vdW-DF2 gives K2CdSnS4 (I-4) a hole mass (harmonic mean over directions) of 0.860 m_e.
DFT-LDA gives tetragonal As1 F5 Fr2 O1 (I4mm) (remark: doubtful) a hole mass (harmonic mean over directions) of 2.920 m_e.
WC gives RbKNaSb (F-43m) a hole mass (harmonic mean over directions) of 0.256 m_e, a shear modulus (Hill average) of 9.12 GPa, a Young's modulus (Hill average) of 23.02 GPa, an elastic constant C11 of 25.85 GPa and an elastic constant C12 of 11.27 GPa.
rev-vdW-DF2 gives monoclinic Nb2 S10 Sn3 (C2/m) a hole mass (harmonic mean over directions) of 0.742 m_e.
HSE06 hybrid DFT gives Ba4As2S (Fd-3m) a hole mass (harmonic mean over directions) of 1.545 m_e.
GLLB-SC predicts that monoclinic Mo4 S3 Te5 (Cm) has a hole mass (harmonic mean over directions) of 1.440 m_e.
DFT (PBEsol) gives tetragonal Al2 Ga1 P2 Sb1 (I-4m2) (remark: doubtful) a hole mass (harmonic mean over directions) of 0.225 m_e.
vdW-DF2 gives monoclinic Mo1 Se2 Te2 W1 (C2/m) a hole mass (harmonic mean over directions) of 1.237 m_e.
rev-vdW-DF2 gives monoclinic Mo5 S7 Se1 Te2 (Cm) a hole mass (harmonic mean over directions) of 0.956 m_e.
r²SCAN+rVV10 gives monoclinic Fe1 Li1 O6 Sn2 (C2/c) (remark: not the ground state; doubtful) a hole mass (harmonic mean over directions) of 4.026 m_e.
r2SCAN meta-GGA predicts that tetragonal Ac1 As1 O1 Zn1 (P4/nmm) has a hole mass (harmonic mean over directions) of 0.346 m_e.
vdW-DF3-opt1 gives orthorhombic Be1 Hg1 S2 (Pmn21) a hole mass (harmonic mean over directions) of 0.931 m_e.
MGGAC gives monoclinic Cd2 Ge1 Hg2 Se8 Si1 (C2) a hole mass (harmonic mean over directions) of 0.894 m_e.
HSE12s predicts that InCrS3 (Cmc21) has a hole mass (harmonic mean over directions) of 0.578 m_e and a largest spin moment on one atom of 3.061 μB.
SCAN+rVV10 predicts that rhombohedral H3 Lu3 Se2 Te1 (R32) has a hole mass (harmonic mean over directions) of 0.182 m_e and an energy of mixing from LuTeH and LuSeH in the P-6m2 structure of 26.01 meV/atom.
sX-LDA gives BeS (P-3m1) a hole mass (harmonic mean over directions) of 0.811 m_e.
DFT-LDA gives Sb4S2SeTe3 (Cm) a hole mass (harmonic mean over directions) of 0.202 m_e.
rev-vdW-DF2 predicts that rhombohedral In1 O3 Sb1 (R-3) has a hole mass (harmonic mean over directions) of 2.002 m_e.
MS0 gives cubic Au1 Ga1 Zr1 (F-43m) a hole mass (harmonic mean over directions) of 0.845 m_e.
DFT (PBEsol) gives tetragonal Pb1 S5 Sr4 (I4/m) a hole mass (harmonic mean over directions) of 0.412 m_e, a shear modulus (Hill average) of 32.77 GPa, a Young's modulus (Hill average) of 81.94 GPa, an elastic constant C11 of 115.6 GPa and an elastic constant C12 of 29.54 GPa.
r2SCAN meta-GGA gives monoclinic As4 Fe4 P3 Sb1 (Cm) a hole mass (harmonic mean over directions) of 1.958 m_e and an energy of mixing from FeAsP and FeAsSb in the P2/m structure of -5.416 meV/atom.
LAK gives cubic At1 Fr1 (Pm-3m) a hole mass (harmonic mean over directions) of 0.908 m_e.
DFT-LDA gives Mo2SSe2Te (Cm) a hole mass (harmonic mean over directions) of 1.125 m_e.
r2SCAN meta-GGA predicts that monoclinic Mg1 O4 Si1 Zn1 (Cm) (remark: doubtful) has a hole mass (harmonic mean over directions) of 3.126 m_e.
DFT (PBEsol) gives Na3Sr3AsSb2 (P-62m) a hole mass (harmonic mean over directions) of 0.215 m_e.
r2SCAN meta-GGA predicts that orthorhombic Cd3 Hg2 S3 Se2 (Imm2) has a hole mass (harmonic mean over directions) of 0.176 m_e and an energy of mixing from Cd3Hg2Se5 and Cd3Hg2S5 in the Imm2 structure of 8.439 meV/atom.
r²SCAN+D3(BJ)-ATM gives triclinic Mg2 O2 S3 Zn3 (P1) (remark: doubtful) a hole mass (harmonic mean over directions) of 0.738 m_e.
DFT (PBEsol) gives monoclinic Ga1 In1 K2 S4 (Pc) a hole mass (harmonic mean over directions) of 1.035 m_e and an energy of mixing from KInS2 and KGaS2 in the Pna21 structure of 0.930 meV/atom.
r²SCAN+rVV10 gives tetragonal Br6 Se1 Tl2 (I4/m) (remark: doubtful) a hole mass (harmonic mean over directions) of 1.653 m_e.
rev-vdW-DF2 predicts that monoclinic Cl4 Na1 O1 Ta1 (C2/m) (remark: doubtful) has a hole mass (harmonic mean over directions) of 2.036 m_e.
r²SCAN+D3(BJ) gives rhombohedral At2 F1 La1 (R3m) a hole mass (harmonic mean over directions) of 0.560 m_e.
DFT (PBEsol) gives Ba4AuPTeS (Pm) (remark: doubtful: the gap is so narrow that the bands may be inverted) a hole mass (harmonic mean over directions) of 0.497 m_e.